Relaxed structures from a DFT study of acetic acid adsorbed on bare tetragonal SrTiO3(001), TiO2-ended

They can include metastable forms and reference structures, such as a clean host or a free molecule. Learned potentials proposed many of the starting structures, and made any amorphous part.

A slab (C2H4O66Sr16Ti24), relaxed in r2SCAN+rVV10 with the first 40 atoms held:
112
Lattice="11.0046 0 0 0 11.0046 0 0 0 29" pbc="T T F"
O 1.368 1.44 5.019
O 4.113 1.425 5.011
O 6.871 1.44 5.019
O 9.615 1.425 5.011
O 1.376 4.192 5.007
O 4.133 4.176 5
O 6.878 4.192 5.007
O 9.636 4.176 5
O 1.368 6.943 5.019
O 4.113 6.928 5.011
O 6.871 6.943 5.019
O 9.615 6.928 5.011
O 1.376 9.694 5.007
O 4.133 9.679 5
O 6.878 9.694 5.007
O 9.636 9.679 5
Ti 2.747 2.672 5.094
Ti 8.249 2.672 5.094
Ti 5.495 5.42 5.092
Ti 10.997 5.42 5.092
Ti 2.747 8.175 5.094
Ti 8.249 8.175 5.094
Ti 5.495 10.922 5.092
Ti 10.997 10.922 5.092
Sr -0.001 2.709 6.84
Sr 5.502 2.709 6.84
Sr 2.739 5.46 6.839
Sr 8.241 5.46 6.839
Sr -0.001 8.211 6.84
Sr 5.502 8.211 6.84
Sr 2.739 10.963 6.839
Sr 8.241 10.963 6.839
O 5.492 0.015 6.94
O 10.994 0.015 6.94
O 2.755 2.787 6.94
O 8.258 2.787 6.94
O 5.492 5.518 6.94
O 10.994 5.518 6.94
O 2.755 8.29 6.94
O 8.258 8.29 6.94
O 1.482 1.285 8.933
O 6.995 1.294 8.887
O 4.253 1.512 8.901
O 9.742 1.521 8.893
Ti 8.249 2.678 8.892
O 1.252 4.043 8.898
O 6.763 4.049 8.901
O 4.014 4.285 8.893
O 9.509 4.276 8.898
Ti 5.478 5.426 8.885
Ti 10.984 5.427 8.889
O 1.495 6.79 8.895
O 6.992 6.798 8.909
O 4.249 7.03 8.894
O 9.743 7.026 8.893
Ti 2.749 8.175 8.892
Ti 8.246 8.194 8.881
O 1.255 9.54 8.893
O 6.766 9.543 8.883
O 4.008 9.772 8.902
O 9.506 9.776 8.88
Ti 5.463 10.947 8.887
Ti 10.985 10.931 8.884
Ti 2.745 2.689 8.983
O 8.273 2.758 10.848
O 11.003 5.515 10.846
O 2.76 8.263 10.848
O 5.533 10.974 10.84
O 10.956 10.961 10.849
Sr 8.206 0.003 10.904
Sr 10.993 2.737 10.937
O 2.804 2.802 10.86
O 5.488 5.492 10.866
Sr 8.25 5.483 10.911
Sr 10.994 8.223 10.918
Sr 5.479 8.278 10.903
O 8.278 8.282 10.852
Sr 2.718 11.002 10.941
Sr 5.445 2.74 10.957
Sr 2.727 5.453 10.971
Ti 5.408 0.006 12.688
O 4.136 1.307 12.7
O 1.35 1.353 12.696
Ti 8.163 2.754 12.694
O 1.441 4.117 12.749
Ti 10.913 5.502 12.694
Ti 5.546 5.638 12.69
Ti 2.666 8.26 12.69
Ti 8.232 8.322 12.685
Ti 10.905 10.997 12.682
O 9.643 1.318 12.789
O 6.896 1.386 12.751
O 6.963 4.14 12.773
O 9.709 4.091 12.776
O 4.157 6.82 12.773
O 9.652 6.837 12.776
O 1.414 6.878 12.771
O 6.912 6.881 12.774
O 1.43 9.626 12.782
O 4.198 9.583 12.781
O 6.951 9.618 12.789
O 9.686 9.569 12.818
Ti 2.567 2.692 12.931
O 4.306 4.033 12.962
H 4.725 3.548 13.738
O 2.806 2.588 14.855
O 4.988 2.894 15.222
C 3.865 2.562 15.608
H 3.241 1.063 16.981
C 3.623 2.085 17.012
H 2.85 2.698 17.477
H 4.539 2.125 17.595

A slab (C2H4O66Sr16Ti24), relaxed in r2SCAN+rVV10 with the first 40 atoms held:
112
Lattice="11.0046 0 0 0 11.0046 0 0 0 29" pbc="T T F"
O 1.368 1.44 5.019
O 4.113 1.425 5.011
O 6.871 1.44 5.019
O 9.615 1.425 5.011
O 1.376 4.192 5.007
O 4.133 4.176 5
O 6.878 4.192 5.007
O 9.636 4.176 5
O 1.368 6.943 5.019
O 4.113 6.928 5.011
O 6.871 6.943 5.019
O 9.615 6.928 5.011
O 1.376 9.694 5.007
O 4.133 9.679 5
O 6.878 9.694 5.007
O 9.636 9.679 5
Ti 2.747 2.672 5.094
Ti 8.249 2.672 5.094
Ti 5.495 5.42 5.092
Ti 10.997 5.42 5.092
Ti 2.747 8.175 5.094
Ti 8.249 8.175 5.094
Ti 5.495 10.922 5.092
Ti 10.997 10.922 5.092
Sr -0.001 2.709 6.84
Sr 5.502 2.709 6.84
Sr 2.739 5.46 6.839
Sr 8.241 5.46 6.839
Sr -0.001 8.211 6.84
Sr 5.502 8.211 6.84
Sr 2.739 10.963 6.839
Sr 8.241 10.963 6.839
O 5.492 0.015 6.94
O 10.994 0.015 6.94
O 2.755 2.787 6.94
O 8.258 2.787 6.94
O 5.492 5.518 6.94
O 10.994 5.518 6.94
O 2.755 8.29 6.94
O 8.258 8.29 6.94
O 1.493 1.295 8.892
O 6.99 1.297 8.882
O 4.243 1.524 8.892
O 9.734 1.527 8.934
Ti 2.744 2.67 8.889
Ti 8.245 2.673 8.886
O 1.256 4.044 8.89
O 6.756 4.048 8.87
O 4.011 4.282 8.896
O 9.509 4.28 8.904
Ti 5.487 5.429 8.881
Ti 10.982 5.425 8.89
O 1.499 6.785 8.883
O 6.993 6.798 8.881
O 4.24 7.03 8.918
O 9.749 7.03 8.909
Ti 2.733 8.181 8.886
Ti 8.263 8.189 8.889
O 1.264 9.527 8.882
O 6.755 9.545 8.89
O 4.007 9.778 8.917
O 9.498 9.772 8.911
Ti 5.475 10.923 8.892
Ti 10.991 10.923 8.98
O 5.532 0.02 10.848
O 2.771 2.798 10.836
O 8.198 2.815 10.844
O 0.019 5.519 10.848
O 8.239 8.26 10.85
Sr 5.463 2.71 10.907
Sr 10.984 2.711 10.936
Sr 2.721 5.446 10.906
O 5.537 5.504 10.852
Sr 8.239 5.498 10.919
Sr 5.507 8.233 10.911
O 2.722 8.283 10.868
O 0.056 10.966 10.862
Sr 8.236 10.974 10.935
Sr 10.983 8.259 10.971
Sr 2.69 10.973 10.961
O 1.387 1.44 12.7
O 4.14 1.366 12.749
O 9.599 1.393 12.689
Ti 2.665 2.727 12.685
Ti 8.156 2.747 12.677
Ti 5.482 5.424 12.684
Ti 10.927 5.478 12.689
Ti 2.791 8.109 12.691
Ti 8.167 8.236 12.697
O 9.696 9.633 12.746
Ti 5.421 10.985 12.692
O 6.892 1.436 12.79
O 4.199 4.137 12.774
O 9.685 4.125 12.769
O 1.442 4.17 12.786
O 6.934 4.187 12.82
O 1.403 6.934 12.78
O 4.157 6.873 12.773
O 6.898 6.92 12.786
O 9.659 6.875 12.77
O 4.21 9.616 12.761
O 6.953 9.668 12.785
Ti 10.818 0.048 12.928
O 1.551 9.721 12.975
H 1.967 10.206 13.753
O 0.044 0.164 14.854
O 2.223 10.858 15.236
C 1.097 0.185 15.615
C 0.846 0.659 17.019
H 0.537 1.705 16.988
H 0.02 0.097 17.455
H 1.742 0.556 17.625

A slab (C2H4O66Sr16Ti24), relaxed in r2SCAN+rVV10 with the first 40 atoms held:
112
Lattice="11.0046 0 0 0 11.0046 0 0 0 29" pbc="T T F"
O 1.368 1.44 5.019
O 4.113 1.425 5.011
O 6.871 1.44 5.019
O 9.615 1.425 5.011
O 1.376 4.192 5.007
O 4.133 4.176 5
O 6.878 4.192 5.007
O 9.636 4.176 5
O 1.368 6.943 5.019
O 4.113 6.928 5.011
O 6.871 6.943 5.019
O 9.615 6.928 5.011
O 1.376 9.694 5.007
O 4.133 9.679 5
O 6.878 9.694 5.007
O 9.636 9.679 5
Ti 2.747 2.672 5.094
Ti 8.249 2.672 5.094
Ti 5.495 5.42 5.092
Ti 10.997 5.42 5.092
Ti 2.747 8.175 5.094
Ti 8.249 8.175 5.094
Ti 5.495 10.922 5.092
Ti 10.997 10.922 5.092
Sr -0.001 2.709 6.84
Sr 5.502 2.709 6.84
Sr 2.739 5.46 6.839
Sr 8.241 5.46 6.839
Sr -0.001 8.211 6.84
Sr 5.502 8.211 6.84
Sr 2.739 10.963 6.839
Sr 8.241 10.963 6.839
O 5.492 0.015 6.94
O 10.994 0.015 6.94
O 2.755 2.787 6.94
O 8.258 2.787 6.94
O 5.492 5.518 6.94
O 10.994 5.518 6.94
O 2.755 8.29 6.94
O 8.258 8.29 6.94
O 6.967 1.288 8.837
O 1.494 6.81 8.828
O 1.489 1.297 8.893
O 4.228 1.518 8.933
O 9.741 1.49 8.9
Ti 2.74 2.68 8.886
O 1.287 4.042 8.876
O 6.769 4.065 8.904
O 4.02 4.266 8.91
Ti 5.47 5.435 8.88
O 6.974 6.81 8.87
O 4.23 7.018 8.894
O 9.718 7.013 8.931
Ti 2.73 8.186 8.878
Ti 8.241 8.18 8.883
O 1.274 9.55 8.884
O 6.763 9.553 8.882
O 4.023 9.77 8.941
O 9.52 9.758 8.916
Ti 5.503 10.947 8.881
Ti 10.97 10.929 8.885
Ti 8.243 2.686 8.954
O 9.535 4.247 8.958
Ti 11 5.434 8.971
O 8.179 2.678 10.83
O 0.162 5.574 10.84
O 5.493 5.555 10.848
O 0.048 10.997 10.843
O 5.569 0.036 10.864
Sr 8.237 0.03 10.94
Sr 5.534 2.741 10.945
Sr 10.98 2.698 10.856
O 2.712 2.816 10.88
Sr 2.71 5.49 10.888
Sr 8.205 5.465 10.885
O 2.712 8.229 10.858
Sr 5.446 8.232 10.896
Sr 10.979 8.21 10.942
O 8.191 8.289 10.852
Sr 2.721 10.941 10.909
O 9.726 4.127 12.368
O 9.677 1.352 12.719
Ti 2.79 2.615 12.698
O 6.941 4.178 12.718
Ti 5.42 5.513 12.685
O 9.6 6.866 12.718
Ti 2.639 8.219 12.71
Ti 8.15 8.256 12.676
O 4.199 9.653 12.746
Ti 5.487 10.938 12.69
Ti 10.915 10.991 12.682
O 4.156 1.388 12.773
O 1.399 1.452 12.792
O 4.178 4.147 12.805
O 4.143 6.883 12.798
O 6.886 6.936 12.816
O 9.684 9.611 12.761
O 1.447 9.66 12.799
O 6.933 9.69 12.823
O 6.911 1.437 12.857
Ti 8.17 2.771 12.85
Ti 10.773 5.496 12.864
O 1.392 6.896 12.864
O 1.537 4.235 13.123
H 2.124 4.904 13.508
O 8.797 3.293 14.709
O 10.299 4.989 14.776
C 9.585 4.083 15.303
C 9.707 3.914 16.792
H 10.463 3.147 16.976
H 8.768 3.564 17.214
H 10.035 4.838 17.261
